[MS0] LiNbTe2 in P63/mmc, neutral Li-on-Nb antisite, 32-atom cell, from the pure elements (remark: doubtful: it includes the strain energy of another functional's geometry): defect formation enthalpy ΔHf = 1.42 eV
[PET-OMat-S (machine-learned potential)] Co3PdNi2 in P4/mmm: elastic stiffness constant C44 = 121.5 GPa, νH = 0.288, longitudinal sound velocity vl (polycrystalline) = 5.579 km s⁻¹, transverse sound velocity vt of the polycrystalline aggregate = 3.046 km s⁻¹, Debye temperature derived from elastic moduli = 445.6 K
[hybrid DFT (HSE06)] MgLaScIn in F-43m, neutral O interstitial, 32-atom cell: mean density of states in a window of roughly ±0.4 eV centred on EF = 0.523 states/eV per atom
[hybrid DFT (HSE06)] CaSr3S4 in Cmmm: calculated width of the largest electronic gap close to EF = 3.430 eV, calculated energy separation between the highest filled and lowest empty states = 3.430 eV
[HISS] Co3Ir3Ru in P63/m, V_Co⁰ center, 28 atoms/cell: mean density of states in a window of roughly ±0.4 eV centred on EF = 0.355 states/eV per atom, spin polarization near EF = 21.68 %, total magnetization of the cell = 36.88 μ_B, maximum atom-resolved spin moment = 2.334 μ_B
[r2SCAN+D3(BJ)-ATM+SOC] AgNbHf in P4/nmm: V/N = 18.6 Å^3/atom
[PET-OMat-S (machine-learned potential)] NiRh3B2 in C2/m (remark: without LO-TO splitting): ω_max(Γ) = 595 cm-1
[DFT (PBEsol)] Zr2Pd3NiAl2 in P3m1, (11-20) surface, 6.3 Å film: workfunction = 4.42 eV